We ran scalar-relativistic CCSD(T) on an isolated pair of neutral Co and Xe atoms (lowest electronic state found, relative to the separate atoms) (remark: not checked against measurements) and found that its interaction potential at an internuclear distance of 1.6 Å is 12.39 eV, its interaction potential at an internuclear distance of 1.8 Å is 5.521 eV, its interaction potential at an internuclear distance of 2.2 Å is 1.550 eV and its interaction potential at an internuclear distance of 2.8 Å is 0.708 eV.